Computed values

We ran r²SCAN on O at the fcc Cu Σ5 (310)[001] symmetric tilt GB (optimal segregation site, A = 0.81 nm² per solute atom) and found that its distance from the O solute to the nearest Cu atom is 1.94 Å, its atoms-in-molecules (AIM) charge of the O solute atom is -1.16 e and its Voronoi atomic volume of segregated O is 8.5 Å^3.